Calculated properties

| formula | symmetry | measured | theory | remark | ratio of bulk to shear moduli (K/G) | speed of sound (longitudinal) [km s⁻¹] | transverse acoustic velocity [km s⁻¹] | mean sound speed [km s⁻¹] | Debye temperature T$_{D}$ [K] | minimum lattice thermal conductivity κ$_{min}$ [W/mK] |
|---|---|---|---|---|---|---|---|---|---|---|
| rhombohedral AgIn$_{3}$Sn$_{2}$S$_{8}$ | #160 | - | r2SCAN | - | 5.21 | 3.87 | 1.51 | 1.71 | 177 | 0.46 |
| tetragonal CaIn$_{2}$Ga | #123 | - | r2SCAN | metallic, and in good metals electrons carry most of the heat | 1.58 | 3.73 | 2.19 | 2.42 | 251 | 0.55 |
| cubic Sc$_{2}$NiPt | #225 | - | r2SCAN | metallic, and in good metals electrons carry most of the heat | 2.94 | 4.79 | 2.32 | 2.61 | 303 | 0.80 |
| cubic CaPdZn$_{4}$ | #216 | - | r2SCAN | metallic, and in good metals electrons carry most of the heat | 1.80 | 4.69 | 2.65 | 2.95 | 349 | 0.88 |
| orthorhombic ScFe$_{4}$Si$_{2}$ | #58 | - | r2SCAN | metallic, and in good metals electrons carry most of the heat | 1.71 | 6.51 | 3.73 | 4.15 | 522 | 1.4 |
| trigonal Sc$_{4}$Pt$_{2}$Zn$_{3}$ | #164 | - | r2SCAN | metallic, and in good metals electrons carry most of the heat | 2.79 | 4.34 | 2.13 | 2.40 | 272 | 0.70 |
| trigonal Mn$_{2}$Ni$_{4}$Zn$_{3}$ | #164 | - | r2SCAN | metallic, and in good metals electrons carry most of the heat | 2.59 | 5.27 | 2.66 | 2.98 | 387 | 1.1 |
| trigonal Rb$_{3}$V$_{5}$O$_{14}$ | #157 | - | r2SCAN | - | 1.89 | 4.50 | 2.51 | 2.79 | 331 | 0.84 |
| triclinic K$_{4}$MnMo$_{3}$O$_{12}$ | #2 | - | r²SCAN+U | - | 2.10 | 3.72 | 2.01 | 2.24 | 256 | 0.63 |
| tetragonal LaScAg$_{2}$ | #123 | - | r2SCAN | metallic, and in good metals electrons carry most of the heat | 2.74 | 3.76 | 1.86 | 2.09 | 218 | 0.51 |
| monoclinic MgV$_{4}$O$_{8}$ | #6 | - | r²SCAN+U | - | 2.06 | 7.16 | 3.89 | 4.33 | 588 | 1.7 |
| orthorhombic Cs$_{2}$SnTe$_{4}$ | #62 | - | r²SCAN+rVV10 | - | 1.63 | 2.42 | 1.40 | 1.56 | 134 | 0.24 |
| tetragonal Ca$_{2}$Pd$_{3}$AgAl$_{4}$ | #115 | - | r2SCAN | metallic, and in good metals electrons carry most of the heat | 4.67 | 4.64 | 1.89 | 2.14 | 238 | 0.65 |
| PuPt | Cmcm | - | r2SCAN | metallic, and in good metals electrons carry most of the heat | 3.39 | 3.00 | 1.38 | 1.56 | 163 | 0.39 |
| orthorhombic SnO | #31 | SnO (P4/nmm): Debye temperature 229 K (for Sn, Mössbauer Debye temperature of Sn site, Mössbauer spectroscopy) | r²SCAN+rVV10 | - | 1.38 | 2.65 | 1.61 | 1.78 | 199 | 0.46 |
| tetragonal Sr$_{5}$Au$_{2}$Ga | #140 | - | r2SCAN | metallic, and in good metals electrons carry most of the heat | 2.35 | 2.89 | 1.51 | 1.69 | 155 | 0.31 |
| rhombohedral Y$_{2}$Hf$_{3}$Zn$_{2}$ | #160 | - | r2SCAN | metallic, and in good metals electrons carry most of the heat | 1.80 | 3.95 | 2.23 | 2.48 | 263 | 0.59 |
| triclinic Ti$_{2}$O(PO$_{4}$)$_{2}$·2H$_{2}$O | #2 | - | r2SCAN | - | 1.80 | 5.77 | 3.26 | 3.63 | 484 | 1.4 |
| Cu2(NO3)4·5H2O | C2/c | - | r²SCAN+rVV10 | - | 2.14 | 4.05 | 2.18 | 2.43 | 346 | 1.1 |
| HgTiO3 | R-3c | - | r2SCAN | - | 2.35 | 6.11 | 3.18 | 3.56 | 471 | 1.4 |
| trigonal CaAg$_{8}$Bi$_{3}$ | #156 | - | r2SCAN | metallic, and in good metals electrons carry most of the heat | 4.18 | 3.13 | 1.33 | 1.51 | 161 | 0.41 |
| triclinic C$_{8}$H$_{10}$BrNO | #2 | - | r²SCAN+rVV10 | - | 2.36 | 3.87 | 2.02 | 2.25 | 318 | 0.98 |
| trigonal YMg$_{3}$Al$_{8}$ | #156 | - | r2SCAN | metallic, and in good metals electrons carry most of the heat | 2.17 | 6.51 | 3.48 | 3.89 | 435 | 1.1 |
| Ni3Cu3Ga2 | Pmmm | - | r2SCAN | metallic, and in good metals electrons carry most of the heat | 2.39 | 5.52 | 2.86 | 3.20 | 423 | 1.2 |
| Ca2Ir2Sn3 | C2/m | - | r2SCAN | metallic, and in good metals electrons carry most of the heat | 2.04 | 4.12 | 2.24 | 2.50 | 264 | 0.60 |
| monoclinic C$_{10}$H$_{4}$O$_{2}$S$_{2}$ | #14 | - | r²SCAN+rVV10 | - | 2.36 | 3.73 | 1.94 | 2.17 | 287 | 0.84 |
| trigonal Mn$_{2}$Ga$_{2}$Se$_{5}$ | #164 | - | r²SCAN+rVV10 | - | 1.92 | 3.68 | 2.04 | 2.27 | 239 | 0.54 |
| tetragonal MgGa$_{2}$Te$_{4}$ | #121 | - | r²SCAN+rVV10 | - | 2.05 | 3.33 | 1.81 | 2.02 | 190 | 0.39 |
| Sr2InGa7 | P-4m2 | - | r2SCAN | metallic, and in good metals electrons carry most of the heat | 2.01 | 3.96 | 2.17 | 2.42 | 257 | 0.59 |
| monoclinic C$_{10}$H$_{16}$O$_{2}$ | #9 | - | r²SCAN+rVV10 | - | 1.61 | 4.44 | 2.59 | 2.87 | 437 | 1.4 |
| tetragonal Sc$_{2}$MgZrN | #123 | - | r2SCAN | metallic, and in good metals electrons carry most of the heat | 1.34 | 7.38 | 4.51 | 4.98 | 563 | 1.3 |
| trigonal Sr$_{3}$Ga$_{3}$TaSi$_{2}$O$_{14}$ | #150 | - | r2SCAN | - | 2.08 | 5.82 | 3.15 | 3.52 | 443 | 1.2 |